Calculated properties

molybdenum monophosphide (P-6m2, hexagonal), substrate-free layer, 0.8 nm thick, parallel to the (0001) plane, 5 atomic layers, both faces Mo-terminated, 300 K, current along [11-20]
functional: RPBE on rescaled r²SCAN geometries
remark: not checked against measurements; functionals differ widely on its moments
ballistic-limit G/W: 10.0 G₀/nm
ballistic conductance per unit area: 0.973 ×10¹⁵ S/m²
(G_bal/A)/(G_bal/A)_bulk: 1.61
ratio of electrical conductivity to that of the bulk for a common constant relaxation time: 0.854

Ir (Fm-3m), free-standing 1.16 nm thick (100) film, 6 atomic layers, with 6.7 N atoms/nm² adsorbed in an ordered layer on the top face, 300 K, current along [001]
functional: PBEsol on rescaled r²SCAN geometries
remark: not checked against measurements
ballistic-limit G/W: 20.9 G₀/nm
ballistic conductance per unit area: 1.41 ×10¹⁵ S/m²
(G_bal/A)/(G_bal/A)_bulk: 0.683
ratio of electrical conductivity to that of the bulk for a common constant relaxation time: 0.421
G_bal/G_bal,clean along the same crystal direction: 0.796

Mo (Im-3m), free-standing 0.73 nm thick (111) film, 8 atomic layers, 300 K, current along [10-1]
functional: RPBE on rescaled r²SCAN geometries
remark: not checked against measurements
ballistic-limit G/W: 7.13 G₀/nm
ballistic conductance per unit area: 0.753 ×10¹⁵ S/m²
(G_bal/A)/(G_bal/A)_bulk: 0.645
ratio of electrical conductivity to that of the bulk for a common constant relaxation time: 0.249

tantalum(III) nitride (P-6m2, hexagonal), substrate-free layer, 1.01 nm thick, parallel to the (0001) plane, 7 atomic layers, both faces Ta-terminated, 300 K, current along [1-100]
functional: RPBE on rescaled r²SCAN geometries
remark: not checked against measurements; functionals differ widely on its moments
ballistic conductance per width G/W at -0.2 eV relative to the Fermi level: 11.0 G₀/nm
ballistic conductance per width G/W at -0.1 eV relative to the Fermi level: 10.1 G₀/nm
ballistic conductance per width G/W at +0.1 eV relative to the Fermi level: 7.12 G₀/nm
ballistic conductance per width G/W at +0.2 eV relative to the Fermi level: 5.58 G₀/nm

TaP (I41md), free-standing 0.57 nm thick (001) film, 4 atomic layers, unlike faces with the top one Ta-terminated, 300 K, current along the less conductive in-plane <100> axis
functional: r2SCAN
remark: not checked against measurements; magnetic here, unlike the bulk, perhaps spuriously; functionals differ widely on its moments
ballistic conductance per width G/W at -0.2 eV relative to the Fermi level: 4.59 G₀/nm
ballistic conductance per width G/W at -0.1 eV relative to the Fermi level: 3.48 G₀/nm
ballistic conductance per width G/W at +0.1 eV relative to the Fermi level: 2.31 G₀/nm
ballistic conductance per width G/W at +0.2 eV relative to the Fermi level: 2.92 G₀/nm

copper (Fm-3m, cubic), substrate-free layer, 0.89 nm thick, parallel to the (100) plane, 5 atomic layers, 300 K, current along [001]
functional: RPBE on rescaled r²SCAN geometries
remark: not checked against measurements
ballistic conductance per width G/W at -0.2 eV relative to the Fermi level: 11.0 G₀/nm
ballistic conductance per width G/W at -0.1 eV relative to the Fermi level: 10.9 G₀/nm
ballistic conductance per width G/W at +0.1 eV relative to the Fermi level: 12.1 G₀/nm
ballistic conductance per width G/W at +0.2 eV relative to the Fermi level: 12.6 G₀/nm

titanium disilicide (Fddd, orthorhombic), substrate-free layer, 0.85 nm thick, parallel to the (001) plane, with a the shortest axis and c the longest, 4 atomic layers, 300 K, current along [100]
functional: PBEsol on rescaled r²SCAN geometries
remark: not checked against measurements
ballistic-limit G/W: 6.60 G₀/nm
ballistic conductance per unit area: 0.602 ×10¹⁵ S/m²
(G_bal/A)/(G_bal/A)_bulk: 0.895
ratio of electrical conductivity to that of the bulk for a common constant relaxation time: 0.543

aluminium (Fm-3m, cubic), substrate-free layer, 0.42 nm thick, parallel to the (110) plane, 3 atomic layers, 300 K, current along [1-10]
functional: RPBE on rescaled r²SCAN geometries
remark: not checked against measurements
ballistic conductance per width G/W at -0.2 eV relative to the Fermi level: 8.68 G₀/nm
ballistic conductance per width G/W at -0.1 eV relative to the Fermi level: 9.14 G₀/nm
ballistic conductance per width G/W at +0.1 eV relative to the Fermi level: 9.61 G₀/nm
ballistic conductance per width G/W at +0.2 eV relative to the Fermi level: 9.91 G₀/nm

elemental rhodium (Fm-3m, cubic), substrate-free layer, 1.1 nm thick, parallel to the (111) plane, 5 atomic layers, 300 K, current along [10-1]
functional: RPBE on rescaled r²SCAN geometries
remark: not checked against measurements; functionals differ widely on its moments
ballistic-limit G/W: 26.1 G₀/nm
ballistic conductance per unit area: 1.82 ×10¹⁵ S/m²
(G_bal/A)/(G_bal/A)_bulk: 0.806
ratio of electrical conductivity to that of the bulk for a common constant relaxation time: 0.653

titanium monosilicide (Pnma, orthorhombic), substrate-free layer, 0.91 nm thick, parallel to the (010) plane, 5 atomic layers, 300 K, current along [100]
functional: r2SCAN
remark: not checked against measurements; very sensitive to the Fermi level
ballistic conductance per width G/W at -0.2 eV relative to the Fermi level: 3.48 G₀/nm
ballistic conductance per width G/W at -0.1 eV relative to the Fermi level: 2.87 G₀/nm
ballistic conductance per width G/W at +0.1 eV relative to the Fermi level: 3.00 G₀/nm
ballistic conductance per width G/W at +0.2 eV relative to the Fermi level: 4.38 G₀/nm

moly disilicide (I4/mmm, tetragonal), substrate-free layer, 0.68 nm thick, parallel to the (110) plane, 3 atomic layers, with 5.6 Cl atoms/nm² adsorbed in an ordered layer on the top face, 300 K, current along [1-1-1]
functional: PBEsol on rescaled r²SCAN geometries
remark: not checked against measurements
ballistic-limit G/W: 5.88 G₀/nm
ballistic conductance per unit area: 0.672 ×10¹⁵ S/m²
(G_bal/A)/(G_bal/A)_bulk: 4.32
ratio of electrical conductivity to that of the bulk for a common constant relaxation time: 2.29
G_bal/G_bal,clean along the same crystal direction: 1.10

CuAl2 (I4/mcm), free-standing 0.99 nm thick (110) film, 9 atomic layers, both faces Al-terminated and cut 1.35 Å above the next Al layer, 300 K, current along [1-1-1]
functional: RPBE on rescaled r²SCAN geometries
remark: not checked against measurements
ballistic conductance per width G/W at -0.2 eV relative to the Fermi level: 13.2 G₀/nm
ballistic conductance per width G/W at -0.1 eV relative to the Fermi level: 12.4 G₀/nm
ballistic conductance per width G/W at +0.1 eV relative to the Fermi level: 12.7 G₀/nm
ballistic conductance per width G/W at +0.2 eV relative to the Fermi level: 10.8 G₀/nm

ruthenium monoaluminide (Pm-3m, cubic), substrate-free layer, 1.12 nm thick, parallel to the (111) plane, 13 atomic layers, both faces Al-terminated, with 6.5 H atoms/nm² adsorbed in an ordered layer on the top face, 300 K, current along [1-21]
functional: RPBE on rescaled r²SCAN geometries
remark: not checked against measurements
ballistic conductance per width G/W at -0.2 eV relative to the Fermi level: 12.2 G₀/nm
ballistic conductance per width G/W at -0.1 eV relative to the Fermi level: 11.9 G₀/nm
ballistic conductance per width G/W at +0.1 eV relative to the Fermi level: 10.2 G₀/nm
ballistic conductance per width G/W at +0.2 eV relative to the Fermi level: 9.16 G₀/nm

Au (Fm-3m), free-standing 1.91 nm thick (111) film, 8 atomic layers, 300 K, current along [10-1]
functional: PBEsol + non-self-consistent spin-orbit coupling on rescaled r²SCAN geometries
remark: not checked against measurements
ballistic-limit G/W: 22.7 G₀/nm
ballistic conductance per unit area: 0.931 ×10¹⁵ S/m²
(G_bal/A)/(G_bal/A)_bulk: 1.02
ratio of electrical conductivity to that of the bulk for a common constant relaxation time: 0.964

cobalt disilicide (Fm-3m, cubic), substrate-free layer, 1.53 nm thick, parallel to the (111) plane, 15 atomic layers, both faces Si-terminated and cut 0.77 Å above the next Co layer, 300 K, current along [1-21]
functional: r2SCAN
remark: not checked against measurements
ballistic-limit G/W: 15.6 G₀/nm
ballistic conductance per unit area: 0.790 ×10¹⁵ S/m²
(G_bal/A)/(G_bal/A)_bulk: 0.973
ratio of electrical conductivity to that of the bulk for a common constant relaxation time: 0.813

niobium monoarsenide (I4_1md, tetragonal), substrate-free layer, 1.77 nm thick, parallel to the (001) plane, 12 atomic layers, unlike faces with the top one Nb-terminated, with 8.3 O atoms/nm² adsorbed in an ordered layer on the top face, 300 K, current along the less conductive in-plane <100> axis
functional: PBEsol on rescaled r²SCAN geometries
remark: not checked against measurements
ballistic conductance per width G/W at -0.2 eV relative to the Fermi level: 7.06 G₀/nm
ballistic conductance per width G/W at -0.1 eV relative to the Fermi level: 6.36 G₀/nm
ballistic conductance per width G/W at +0.1 eV relative to the Fermi level: 4.78 G₀/nm
ballistic conductance per width G/W at +0.2 eV relative to the Fermi level: 5.36 G₀/nm

platinum (Fm-3m, cubic), substrate-free layer, 1.76 nm thick, parallel to the (100) plane, 9 atomic layers, 300 K, current along [001]
functional: r²SCAN on rescaled PBEsol geometries
remark: not checked against measurements
ballistic-limit G/W: 36.5 G₀/nm
ballistic conductance per unit area: 1.59 ×10¹⁵ S/m²
(G_bal/A)/(G_bal/A)_bulk: 0.770
ratio of electrical conductivity to that of the bulk for a common constant relaxation time: 0.564

scandium trialuminide (Pm-3m, cubic), substrate-free layer, 0.71 nm thick, parallel to the (111) plane, 3 atomic layers, with 3.5 O atoms/nm² adsorbed in an ordered layer on the top face, 300 K, current along [1-21]
functional: RPBE on rescaled r²SCAN geometries
remark: not checked against measurements
ballistic-limit G/W: 3.10 G₀/nm
ballistic conductance per unit area: 0.335 ×10¹⁵ S/m²
(G_bal/A)/(G_bal/A)_bulk: 0.603
ratio of electrical conductivity to that of the bulk for a common constant relaxation time: 0.286
G_bal/G_bal,clean along the same crystal direction: 0.956

wolfram (Im-3m, cubic), substrate-free layer, 1.83 nm thick, parallel to the (111) plane, 20 atomic layers, 300 K, current along [10-1]
functional: PBEsol + non-self-consistent spin-orbit coupling on rescaled r²SCAN geometries
remark: not checked against measurements
ballistic conductance per width G/W at -0.2 eV relative to the Fermi level: 9.78 G₀/nm
ballistic conductance per width G/W at -0.1 eV relative to the Fermi level: 9.85 G₀/nm
ballistic conductance per width G/W at +0.1 eV relative to the Fermi level: 7.22 G₀/nm
ballistic conductance per width G/W at +0.2 eV relative to the Fermi level: 6.90 G₀/nm

CoAl (Pm-3m), free-standing 1.8 nm thick (110) film, 9 atomic layers, 300 K, current along [1-10]
functional: PBEsol
remark: not checked against measurements
ballistic conductance per width G/W at -0.2 eV relative to the Fermi level: 10.8 G₀/nm
ballistic conductance per width G/W at -0.1 eV relative to the Fermi level: 9.01 G₀/nm
ballistic conductance per width G/W at +0.1 eV relative to the Fermi level: 9.69 G₀/nm
ballistic conductance per width G/W at +0.2 eV relative to the Fermi level: 12.8 G₀/nm

Ru (P63/mmc), free-standing 1.07 nm thick (0001) film, 5 atomic layers, with 7.9 Cl atoms/nm² adsorbed in an ordered layer on the top face, 300 K, current along [11-20]
functional: r2SCAN
remark: not checked against measurements; the adsorbed atoms are so close that they probably repel and overlap
ballistic-limit G/W: 18.8 G₀/nm
ballistic conductance per unit area: 1.37 ×10¹⁵ S/m²
(G_bal/A)/(G_bal/A)_bulk: 0.938
ratio of electrical conductivity to that of the bulk for a common constant relaxation time: 0.662
G_bal/G_bal,clean along the same crystal direction: 0.774

rhodium aluminide (Pm-3m, cubic), substrate-free layer, 0.63 nm thick, parallel to the (110) plane, 3 atomic layers, with 8 O atoms/nm² adsorbed in an ordered layer on the top face, 300 K, current along [1-10]
functional: r2SCAN
remark: not checked against measurements
ballistic conductance per width G/W at -0.2 eV relative to the Fermi level: 3.54 G₀/nm
ballistic conductance per width G/W at -0.1 eV relative to the Fermi level: 3.16 G₀/nm
ballistic conductance per width G/W at +0.1 eV relative to the Fermi level: 3.02 G₀/nm
ballistic conductance per width G/W at +0.2 eV relative to the Fermi level: 3.24 G₀/nm

osmium (P6_3/mmc, hexagonal), substrate-free layer, 1.73 nm thick, parallel to the (0001) plane, 8 atomic layers, 300 K, current along [11-20]
functional: PBEsol + non-self-consistent spin-orbit coupling on rescaled r²SCAN geometries
remark: not checked against measurements
ballistic-limit G/W: 28.6 G₀/nm
ballistic conductance per unit area: 1.29 ×10¹⁵ S/m²
(G_bal/A)/(G_bal/A)_bulk: 1.14
ratio of electrical conductivity to that of the bulk for a common constant relaxation time: 1.01

niobium monophosphide (I4_1md, tetragonal), substrate-free layer, 1.09 nm thick, parallel to the (112) plane, 10 atomic layers, unlike faces with the top one Nb-terminated, 300 K, current along [11-1]
functional: RPBE on rescaled r²SCAN geometries
remark: not checked against measurements; functionals differ widely on its moments
ballistic conductance per width G/W at -0.2 eV relative to the Fermi level: 3.18 G₀/nm
ballistic conductance per width G/W at -0.1 eV relative to the Fermi level: 2.91 G₀/nm
ballistic conductance per width G/W at +0.1 eV relative to the Fermi level: 2.82 G₀/nm
ballistic conductance per width G/W at +0.2 eV relative to the Fermi level: 3.70 G₀/nm